Computed values

crystal	symmetry	case	functional	remark	substitution energy [eV]
Ti4GaC2S	P-6m2	point defect Ge_Ga, 1 in 4	vdW-DF2	doubtful: it includes the strain energy of another functional's geometry	-0.2
In3GaAl4P8	P3m1	point defect Zn_Ga, 1 in 4	r²SCAN	-	1.0
Ta5Ni4P4	P-1	point defect Co_Ni, 1 in 8	r²SCAN	-	0.4
Au3Sb2	R-3m	Pb substituting for Sb, 1 in 14	PET-OMAD-S (machine-learned potential)	-	0.1
In5GaAsSb5	P3m1	point defect Se_As, 1 in 4	PET-OMat-S+D3(BJ) (machine-learned potential)	-	-0.5
BeAg2SnTe4	I-42m	Cu substituting for Ag, 1 in 8	HSE	doubtful: it includes the strain energy of another functional's geometry	-0.1
Y5Ir2Ga	Fmmm	point defect Hg_Ga, 1 in 4	r²SCAN	-	-0.1
Pd5InSe	P4/mmm	point defect Br_Se, 1 in 4	r²SCAN	-	1.5
Sn5O6	P21/c	F substituting for O (site 2 of 3), 1 in 24	DFT-LDA	doubtful: it includes the strain energy of another functional's geometry	0.4
BaSbAs	P3m1	point defect Al_As, 1 in 9	HSE	doubtful: it includes the strain energy of another functional's geometry	0.4
Ga8TeSe5S2	Pm	point defect Ge_Ga (site 1 of 8), 1 in 32	MACE-MPA-0+D3(BJ) (machine-learned potential)	-	1.1
CaIrInGa2Al	Pmma	Zr substituting for Ca, 1 in 4	r²SCAN	-	0.8